* cell of 16 MgO formula units in the NaCl structure with 1 Be substituting for Mg, (001) film clamped to the lattice of TiN, space group Cm, pseudocubic axes a ≤ b: PBEsol (remark: not checked against measurements) lattice constant a 4.204 Å, lattice constant b 4.204 Å, lattice constant c 4.192 Å, volume per formula unit 18.52 Å³, largest deviation of a cell angle from 90° 0.2 degrees
* amorphous InGaZnO_x (In/Ga/Zn molar ratio 1/2/1), Ga atom (neighbours O at 1.85, 1.85 and 1.86 Å; nearest metal Zn at 3.05 Å; 1.82 Å from the defect) with the most spin in its sphere at an O vacancy (charge +1; the missing O was bonded to 1 In, 2 Ga and 1 Zn; nearest metals Ga at 1.8 Å, Zn at 2.3 Å, Ga at 2.4 Å, In at 2.5 Å and Ga at 3.6 Å): LAK on r2SCAN geometries (remark: not checked against measurements; a learned potential made the glass; the isotropic part lacks core polarization; this form is never the stable one in HSE06) isotropic ⁶⁹Ga hyperfine coupling 2143 MHz, principal ⁶⁹Ga hyperfine value (smallest in size) 2069 MHz, principal ⁶⁹Ga hyperfine value (middle in size) 2069 MHz, principal ⁶⁹Ga hyperfine value (largest in size) 2293 MHz
* SiO2 on Si(001) under 1.5% biaxial compression, Si dangling bond (backed by three Si, a centre of the Pb family) (charge -1; 0.7 Å into the Si from the interface; nearest its centre are Si at 0.0 Å, Si at 2.3 Å and Si at 2.3 Å) in a stack: PBEsol on HSE06 geometries (remark: atoms' shifts narrowly missed their lab check; one small model of the interface) initial-state Si 2p binding-energy shift caused by the defect (one atom 0.0 Å from the defect's centre) -1.04 eV, initial-state Si 2p binding-energy shift caused by the defect (one atom 2.3 Å from the defect's centre, the lower in value of 2 sorts there) -0.60 eV, initial-state Si 2p binding-energy shift caused by the defect (one atom 2.3 Å from the defect's centre, the higher in value of 2 sorts there) -0.48 eV, initial-state Si 2p binding-energy shift caused by the defect (one atom 2.4 Å from the defect's centre) -0.46 eV, initial-state O 1s binding-energy shift caused by the defect (one atom 3.1 Å from the defect's centre) -0.54 eV, initial-state O 1s binding-energy shift caused by the defect (one atom 3.4 Å from the defect's centre) -0.33 eV
* Σ31 (7-32)[11-2] symmetric tilt grain boundary in CsCl-type IrAl: r2SCAN (remark: not checked against measurements) grain boundary energy 1.571 J/m², excess volume per area 0.50 Å